Simulation summary

[ωB97M-V/SMD//B3LYP-D4] aqueous cleavage of the Si-Cl bond of Si(OSiH3)(OH)2-Cl (a cluster model of SiO2 with leftover Cl) by HF, 3 extra explicit H2O, [etchant] = 1 M, associative pathway (remark: this method missed its lab check): overall free-energy barrier ΔG‡ (25 °C, largest climb from the reactants or any earlier minimum) = 43.1 kJ/mol, log10 of the reaction rate per bond in 1/s from the Eyring equation at 25 °C with 1 M etchant = 5.3, log_10 of the per-bond second-order Eyring rate constant (M⁻¹ s⁻¹) at 25 °C in the dilute limit = 5.3
[r2SCAN-D4/SMD//B3LYP-D4] the aqueous cleavage of the Si-N bond of Si(CH3)2(NH2)-NHSiH3 (a cluster model of SiCN) by acid hydrolysis with H3O⁺, 3 further explicit waters, etchant at 1 mol/L, an alternative to the lowest path found, associative path (remark: this method missed its lab check; ωB97M-V's Si-N barriers are far below those from measured etch rates): overall free-energy barrier ΔG‡ (25 °C, largest climb from the reactants or any earlier minimum) = 63.2 kJ/mol
[ωB97M-V/C-PCM//B3LYP-D4] reaction in water in which HF, acting with acetic acid, cleaves the Si–O bond of a Si(OH)2F-OSi(OH)3 cluster used to model SiO2, 3 additional explicit water molecules, 1 M preassociated etchant, alternative associative pathway, not the lowest path found (remark: this method missed its lab check): overall free-energy barrier ΔG‡ (25 °C, largest climb from the reactants or any earlier minimum) = 53.8 kJ/mol
[PBE0-D3(BJ)/SMD//B3LYP-D4] aqueous-phase Si–O bond scission in the SiO2 model cluster Si(OH)F2-OSiH3 by H2O with the assistance of H2PO4⁻, 3 additional explicit water molecules, 1 M etchant, associative pathway, not the lowest path found (remark: this method missed its lab check): overall free-energy barrier ΔG‡ (25 °C, largest climb from the reactants or any earlier minimum) = 37.0 kJ/mol
[ωB97M-V/SMD//B3LYP-D4] HF-induced Si–O bond rupture in the HSQ model compound SiH(OSiH3)2–OSiH3 in aqueous media, 3 extra explicit H2O, [etchant] = 1 M, associative pathway (remark: this method missed its lab check): overall free-energy barrier ΔG‡ (25 °C, largest climb from the reactants or any earlier minimum) = 59.9 kJ/mol, log10 of the reaction rate per bond in 1/s from the Eyring equation at 25 °C with 1 M etchant = 2.3, log_10 of the per-bond second-order Eyring rate constant (M⁻¹ s⁻¹) at 25 °C in the dilute limit = 2.3
[LC-ωPBE-D3(BJ)/SMD//B3LYP-D4] Si–O bond-breaking reaction of the SiO2 model cluster Si(OSiH3)F2-OSiH3 with HF and HCl in water, associative mechanism, 3 additional explicit waters, preformed etchant complex at 1 mol/L (remark: this method missed its lab check): overall free-energy barrier ΔG‡ (25 °C, largest climb from the reactants or any earlier minimum) = 53.0 kJ/mol, common logarithm of the transition-state theory (TST) rate per bond per second with 1 molar pre-associated etchant at 25 °C = 3.5
[ωB97M-V/SMD//B3LYP-D4] the aqueous cleavage of the Ge-Sn bond of GeF3-SnH3 (a cluster model of GeSn) by OH⁻, 3 further explicit waters, etchant at 1 mol/L, associative path (remark: this method missed its lab check): overall free-energy barrier ΔG‡ (25 °C, largest climb from the reactants or any earlier minimum) = 103.9 kJ/mol, log10 of the reaction rate per bond in 1/s from the Eyring equation at 25 °C with 1 M etchant = -5.4, log_10 of the per-bond second-order Eyring rate constant (M⁻¹ s⁻¹) at 25 °C in the dilute limit = 3.8
[r2SCAN-D4/SMD//B3LYP-D4] the aqueous oxidation of the Si-Si bond of SiH(OSiH3)(SiH3)-SiH3 (a cluster model of silicon's native oxide) by peracetic acid, 3 further explicit waters, etchant at 1 mol/L, multistep oxidation (remark: this method missed its lab check): overall free-energy barrier ΔG‡ (25 °C, largest climb from the reactants or any earlier minimum) = 53.8 kJ/mol, log10 of the reaction rate per bond in 1/s from the Eyring equation at 25 °C with 1 M etchant = 3.4
[ωB97M-V/C-PCM//B3LYP-D4] aqueous cleavage of the Ge-O bond of Ge(OH)3-OSiH3 (a cluster model of SiGe's oxide) by two HF, associative mechanism, 3 additional explicit waters, preformed etchant complex at 1 mol/L (remark: this method missed its lab check): overall free-energy barrier ΔG‡ (25 °C, largest climb from the reactants or any earlier minimum) = 46.1 kJ/mol, common logarithm of the transition-state theory (TST) rate per bond per second with 1 molar pre-associated etchant at 25 °C = 4.7
[DLPNO-CCSD(T)/CBS//B3LYP-D4 plus ωB97M-V/SMD solvation] aqueous cleavage of the Si-N bond of Si(OH)3-NH2 (a cluster model of silicon nitride) by NH2OH (by its O), 3 extra explicit H2O, [etchant] = 1 M, associative pathway (remark: this method missed its lab check; ωB97M-V's Si-N barriers are far below those from measured etch rates): overall free-energy barrier ΔG‡ (25 °C, largest climb from the reactants or any earlier minimum) = 55.6 kJ/mol, log10 of the reaction rate per bond in 1/s from the Eyring equation at 25 °C with 1 M etchant = 3.1
[ωB97M-V/SMD//B3LYP-D4] Si–O bond-breaking reaction of HF with the zirconium silicate cluster Si(OH)3-OZr(OH)3 in water, 3 additional explicit water molecules, 1 M etchant, associative pathway, not the lowest path found (remark: this method missed its lab check; the metal has fewer neighbors than in many solids, so may react far more easily than its film; the metal may hold too few waters; forms with a further bridge, which can be much lower, were left out): overall free-energy barrier ΔG‡ (25 °C, largest climb from the reactants or any earlier minimum) = 68.1 kJ/mol
[PBE0-D3(BJ)/SMD//B3LYP-D4] wet-etch step in which H3PO4 in water breaks the Y-O bond of the Y2O3 cluster model Y(OH)2(H2O)-OY(OH)2(H2O), 3 added explicit waters, c(etchant) = 1 mol/L, via initial addition of the new group to the metal (remark: this method missed its lab check; the metal has fewer neighbors than in many solids, so may react far more easily than its film; the metal may hold too few waters; ωB97M-V's barriers on metals are below measured ones; forms with a further bridge, which can be much lower, were left out): overall free-energy barrier ΔG‡ (25 °C, largest climb from the reactants or any earlier minimum) = 42.8 kJ/mol, log10 of the reaction rate per bond in 1/s from the Eyring equation at 25 °C with 1 M etchant = 5.3
[ωB97M-V/C-PCM//B3LYP-D4] the aqueous cleavage of the Si-Cl bond of SiCl(OH)2-Cl by water (helped by HF), 3 further explicit waters, etchant at 1 mol/L, associative path (remark: this method missed its lab check): overall free-energy barrier ΔG‡ (25 °C, largest climb from the reactants or any earlier minimum) = 47.7 kJ/mol, log10 of the reaction rate per bond in 1/s from the Eyring equation at 25 °C with 1 M etchant = 4.4
[r2SCAN-D4/SMD//B3LYP-D4] the aqueous cleavage of the Si-N bond of Si(NH2)3-N(SiH3)2 (a cluster model of silicon nitride) by HF2⁻ with NH4⁺, 3 further explicit waters, etchant at 1 mol/L, its parts already together, associative path (remark: this method missed its lab check; probably overstates the barrier, as another protonated group would leave first; a lower path may exist; ωB97M-V's Si-N barriers are far below those from measured etch rates): largest free energy barrier at 25 °C measured from the reactants or any preceding on- or off-pathway minimum = 95.0 kJ/mol, common logarithm of the transition-state theory (TST) rate per bond per second with 1 molar pre-associated etchant at 25 °C = -3.8
[r2SCAN-D4/SMD//B3LYP-D4] the aqueous cleavage of the Ge-H bond of GeH2(GeH3)-H (a cluster model of germanium) by OH⁻, 3 further explicit waters, etchant at 1 mol/L, an alternative to the lowest path found, direct path with no adduct (remark: this method missed its lab check; ωB97M-V's barriers for Ge and SiGe are far above those from measured etch rates): overall free-energy barrier ΔG‡ (25 °C, largest climb from the reactants or any earlier minimum) = 122.7 kJ/mol
[r2SCAN-D4/SMD//B3LYP-D4] aqueous cleavage of the Al-O bond of Al(OH)2(H2O)-OSi(OH)3 (a cluster model of a silicate of Al) by water, 3 extra explicit H2O, pure water, hydrolysis reaction (remark: this method missed its lab check; the metal has fewer neighbors than in many solids, so may react far more easily than its film; the metal may hold too few waters; ωB97M-V's barriers on metals are below measured ones; forms with a further bridge, which can be much lower, were left out): overall free-energy barrier ΔG‡ (25 °C, largest climb from the reactants or any earlier minimum) = 40.5 kJ/mol, decadic logarithm of the Eyring–Polanyi rate per bond in s⁻¹ at 25 °C in neat water = 5.7
[PBE0-D3(BJ)/SMD//B3LYP-D4] H3PO4-facilitated splitting of the B(OH)2-OSi(OH)3 cluster (borosilicate glass model) at its B-O linkage by a water molecule in aqueous medium, 3 extra explicit H2O, [etchant] = 1 M, associative pathway (remark: this method missed its lab check): overall free-energy barrier ΔG‡ (25 °C, largest climb from the reactants or any earlier minimum) = 50.5 kJ/mol, log10 of the reaction rate per bond in 1/s from the Eyring equation at 25 °C with 1 M etchant = 3.9
[PBE0-D3(BJ)/SMD//B3LYP-D4] the aqueous cleavage of the Si-O bond of Si(OH)F2-OSiH3 (a cluster model of SiO2) by acetic acid, 3 further explicit waters, etchant at 1 mol/L, an alternative to the lowest path found, associative path (remark: this method missed its lab check): overall free-energy barrier ΔG‡ (25 °C, largest climb from the reactants or any earlier minimum) = 78.4 kJ/mol
[DLPNO-CCSD(T)/CBS//B3LYP-D4 plus ωB97M-V/SMD solvation] aqueous Si–Si hydrolysis of the silicon model cluster Si(OH)3–SiH3, model with 2 extra explicit waters, reacting associatively in pure water (remark: this method missed its lab check): overall free-energy barrier ΔG‡ (25 °C, largest climb from the reactants or any earlier minimum) = 110.3 kJ/mol, decadic logarithm of the Eyring–Polanyi rate per bond in s⁻¹ at 25 °C in neat water = -6.5
[ωB97M-V/SMD//B3LYP-D4] breaking of the silicon-silicon bond in SiH2(SiH3)-SiH3 (a molecular model of silicon) by HF under aqueous conditions, 3 additional explicit water molecules, 1 M etchant, associative pathway, not the lowest path found (remark: this method missed its lab check): overall free-energy barrier ΔG‡ (25 °C, largest climb from the reactants or any earlier minimum) = 105.3 kJ/mol
[r2SCAN-D4/SMD//B3LYP-D4] the aqueous cleavage of the Si-O bond of Si(CH3)(OH)2-OH (a cluster model of a low-k organosilicate) by H3PO4, 3 further explicit waters, etchant at 1 mol/L, an alternative to the lowest path found, associative path (remark: this method missed its lab check): overall free-energy barrier ΔG‡ (25 °C, largest climb from the reactants or any earlier minimum) = 70.6 kJ/mol
[LC-ωPBE-D3(BJ)/SMD//B3LYP-D4] the aqueous cleavage of the Al-N bond of Al(OH)2(H2O)-NHAl(OH)2(H2O) (a cluster model of AlN) by H2PO4⁻, 3 further explicit waters, etchant at 1 mol/L, a path on which the metal first binds the new group (remark: this method missed its lab check; the metal has fewer neighbors than in many solids, so may react far more easily than its film; the metal may hold too few waters; ωB97M-V's barriers on metals are below measured ones; forms with a further bridge, which can be much lower, were left out): overall free-energy barrier ΔG‡ (25 °C, largest climb from the reactants or any earlier minimum) = 49.4 kJ/mol, log10 of the reaction rate per bond in 1/s from the Eyring equation at 25 °C with 1 M etchant = 4.1
[LC-ωPBE-D3(BJ)/SMD//B3LYP-D4] Si(NH2)2F-NHSiH3 + H3PO4 reaction in water (Si–N bond breaking, silicon nitride cluster model), no further explicit waters, etchant at 1 mol/L, associative path (remark: this method missed its lab check; probably overstates the barrier, as another protonated group would leave first; ωB97M-V's Si-N barriers are far below those from measured etch rates): largest free energy barrier at 25 °C measured from the reactants or any preceding on- or off-pathway minimum = 57.9 kJ/mol, log10 of the reaction rate per bond in 1/s from the Eyring equation at 25 °C with 1 M etchant = 2.6
[LC-ωPBE-D3(BJ)/SMD//B3LYP-D4] the aqueous cleavage of the Si-Cl bond of SiCl3-Cl by water (helped by HF), 3 further explicit waters, etchant at 1 mol/L, associative path (remark: this method missed its lab check): overall free-energy barrier ΔG‡ (25 °C, largest climb from the reactants or any earlier minimum) = 60.3 kJ/mol, log10 of the reaction rate per bond in 1/s from the Eyring equation at 25 °C with 1 M etchant = 2.2
[LC-ωPBE-D3(BJ)/SMD//B3LYP-D4] wet-etch step in which HF in water breaks the Si-Ge bond of the SiGe cluster model SiH2(GeH3)-GeH3, 3 additional explicit water molecules, 1 M etchant, associative pathway, not the lowest path found (remark: this method missed its lab check; ωB97M-V's barriers for Ge and SiGe are far above those from measured etch rates): overall free-energy barrier ΔG‡ (25 °C, largest climb from the reactants or any earlier minimum) = 111.9 kJ/mol
[r2SCAN-D4/SMD//B3LYP-D4] aqueous cleavage of the Ge-O bond of Ge(OH)3-OSiH3 (a cluster model of SiGe's oxide) by NH2OH (by its O), 3 additional explicit water molecules, 1 M etchant, associative pathway, not the lowest path found (remark: this method missed its lab check): overall free-energy barrier ΔG‡ (25 °C, largest climb from the reactants or any earlier minimum) = 46.9 kJ/mol
[ωB97M-V/C-PCM//B3LYP-D4] attack of OH⁻ on Si(OH)3-OAl(OH)2(H2O) (a cluster representing aluminum silicate) that breaks the Si–O bond in water, 3 extra explicit H2O, [etchant] = 1 M, associative pathway (remark: this method missed its lab check; the metal has fewer neighbors than in many solids, so may react far more easily than its film; the metal may hold too few waters; forms with a further bridge, which can be much lower, were left out): overall free-energy barrier ΔG‡ (25 °C, largest climb from the reactants or any earlier minimum) = 120.3 kJ/mol, log10 of the reaction rate per bond in 1/s from the Eyring equation at 25 °C with 1 M etchant = -8.3
[r2SCAN-D4/SMD//B3LYP-D4] the aqueous oxidation of the Ge-Si bond of Ge(OSiH3)(SiH3)2-SiH3 (a cluster model of SiGe under its native oxide) by peracetic acid, 3 further explicit waters, etchant at 1 mol/L, multistep oxidation (remark: this method missed its lab check; ωB97M-V's barriers for Ge and SiGe are far above those from measured etch rates): overall free-energy barrier ΔG‡ (25 °C, largest climb from the reactants or any earlier minimum) = 71.3 kJ/mol, log10 of the reaction rate per bond in 1/s from the Eyring equation at 25 °C with 1 M etchant = 0.3
[r2SCAN-D4/SMD//B3LYP-D4] aqueous cleavage of the Si-O bond of Si(CH3)3-OSiH3 (a cluster model of a low-k organosilicate) by water (helped by acetic acid), explicit solvation by 3 extra waters, 1 molar etchant, direct channel, not via an adduct (remark: this method missed its lab check): overall free-energy barrier ΔG‡ (25 °C, largest climb from the reactants or any earlier minimum) = 103.1 kJ/mol, log10 of the reaction rate per bond in 1/s from the Eyring equation at 25 °C with 1 M etchant = -5.3
[DLPNO-CCSD(T)/CBS//B3LYP-D4 plus ωB97M-V/SMD solvation] Ge-H cleavage reaction between the OH⁻ anion and SiGe in aqueous media (cluster model: GeH2(SiH3)-H), explicit solvation by 3 extra waters, 1 molar etchant, direct channel, not via an adduct (remark: this method missed its lab check; ωB97M-V's barriers for Ge and SiGe are far above those from measured etch rates): overall free-energy barrier ΔG‡ (25 °C, largest climb from the reactants or any earlier minimum) = 132.9 kJ/mol, log10 of the reaction rate per bond in 1/s from the Eyring equation at 25 °C with 1 M etchant = -10.5
[ωB97M-V/C-PCM//B3LYP-D4] aqueous cleavage of the Si-Si bond of SiH-Si under the dimer of a nine-atom cage cut from Si(100) and capped with H (a cluster model of silicon) by F⁻, explicit solvation by 3 extra waters, 1 molar etchant, direct channel, not via an adduct (remark: this method missed its lab check): overall free-energy barrier ΔG‡ (25 °C, largest climb from the reactants or any earlier minimum) = 117.2 kJ/mol, log10 of the reaction rate per bond in 1/s from the Eyring equation at 25 °C with 1 M etchant = -7.7
[LC-ωPBE-D3(BJ)/SMD//B3LYP-D4] Si–C bond cleavage by HF in the low-k organosilicate cluster model Si(CH3)2(OH)-CH3 in aqueous solution, 3 extra explicit H2O, [etchant] = 1 M, dissociative mechanism (remark: this method missed its lab check): overall free-energy barrier ΔG‡ (25 °C, largest climb from the reactants or any earlier minimum) = 157.1 kJ/mol, log10 of the reaction rate per bond in 1/s from the Eyring equation at 25 °C with 1 M etchant = -14.7